{"formula": "amorphous Ta2O5 with 4.7 OH per nm²", "case": "tricarbonyl(1,3-cyclohexadiene)ruthenium adsorbed, 1.27 nm² cell, gas at 10 Pa", "xc": "transition-state theory on ωB97M-V//r2SCAN+rVV10", "remark": "not checked against measurements; one patch of a glass that a learned potential made; the slab has a lower form", "log10 of the equilibrium fractional coverage by the intact molecule at 250 °C, ignoring reactions": -4.1}